First-principles data

| compound | space group | case | method | remark | result |
|---|---|---|---|---|---|
| gaseous InH2(SiMe3) | - | name: dihydrido(trimethylsilyl)indium | G0W0@ωB97X-D3(BJ)//ωB97X-D3(BJ) | - | binding energy of occupied level 1 (counted from the highest, with levels of like energy grouped) 8.7 eV |
| H_i defect in amorphous In-Ga-Zn oxide, cation ratio In:Ga:Zn = 2:2:1 | - | N = 168 atoms, sample 8 | HSE06 + transition-state theory with r²SCAN prefactors | a learned potential made the glass; the activation energy is too high, to judge by measurements | log10 of the defect's diffusivity in cm²/s (charge +1, at 100 °C) -15.2; log10 of the defect's diffusivity in cm²/s (charge +1, at 200 °C) -12.3; log10 of the defect's diffusivity in cm²/s (charge +1, at 300 °C) -10.5; log10 of the defect's diffusivity in cm²/s (charge +1, at 400 °C) -9.2 |
| orthorhombic (Pca2_1) Hf0.5Zr0.5O2(001) ferroelectric capacitor with Ti-terminated TiN(111) electrodes at zero bias | - | 8 cation planes thick, ordered alloy, rock-salt TiN strained to fit the film, abrupt single-domain model, polarization counted from cubic fluorite, with 1 O added for each outermost cation at its top interface | TASK on r²SCAN+rVV10 geometries | not checked against measurements; a band edge is near the Fermi level in r2SCAN+rVV10, so carriers may spill into the film; electrons in the film probably pin an interface's barrier; such voltages were far off in lab checks, mostly with the wrong sign | built-in voltage (top electron barrier minus bottom, at zero displacement field) 0.38 V |
| cubic Al3Sc | Pm-3m | L1₂ structure, shear on (001) along [100], all other stresses relaxed | DFT-r2SCAN | this method missed its lab check; in r2SCAN an instability sets in before the peak | ratio of the ideal strength to the shear modulus 0.132 |
| Si0.5Ge0.5(100)-(2×1), with one H on each dimer atom | - | etch step (*Ge)2(*GeH)SiH + HCl(g) → (*Ge)(*GeH)SiHCl + *GeH (HCl breaking the Si-Ge back bond), at the Si that starts bonded to H at 1.49, Ge at 2.38, Ge at 2.39 and Ge at 2.45 Å, whose 2.38 Å bond breaks, 1.22 nm² cell | HSE06-D3(BJ)//r²SCAN+rVV10 | not checked against measurements; one random arrangement of the alloy | adsorption energy before reaction (negative if bound) -0.25 eV; reaction energy (from the separated reactants to the product) -0.02 eV; reaction energy (from the separated reactants to the product, at the best site found) -0.17 eV |
| gaseous SiF(NMe2) | - | name: (dimethylamido)fluorosilicon | binary-encounter-Bethe (BEB) theory on G0W0 levels//ωB97X-D3(BJ) | not checked against measurements | total electron-impact ionization cross section at 10 eV 0.122 Å²; total electron-impact ionization cross section at 12 eV 0.727 Å²; total electron-impact ionization cross section at 15 eV 1.74 Å²; total electron-impact ionization cross section at 20 eV 4.30 Å²; total electron-impact ionization cross section at 30 eV 8.24 Å²; total electron-impact ionization cross section at 50 eV 11.6 Å² |
| orthorhombic TiSi2 | Cmcm | vacancy-mediated molybdenum diffusion, on the Ti site, paired with a V_Ti, axes a < c < b | PBEsol on r²SCAN geometries | not checked against measurements; activation energies built on it missed their lab check | migration barrier (along [001]) 5.29 eV; upper bound on the migration barrier (within the (010) plane) 5.66 eV; upper bound on the migration barrier (in all three dimensions) 7.12 eV; top of the highest hop in which the guest moves (above the lowest guest-vacancy pair) 5.29 eV |
| a-InGaZnO (In:Ga:Zn = 3:1:2) | - | Zn atom (bonded to 4 O; 2.64 Å from the defect) at interstitial H (charge -1; as a hydroxyl; nearest metals Zn at 2.6 Å, In at 2.8 Å, Ga at 2.8 Å, In at 2.8 Å and Zn at 2.9 Å) | DFT-r2SCAN | such values missed their lab check; a learned potential made the glass; it may ionize in a larger cell; metals trap two of the electrons, and in HSE06 such forms are almost never as stable as charge +1 | quadrupole coupling C_Q of ⁶⁷Zn -27.7 MHz; field-gradient asymmetry η 0.80 |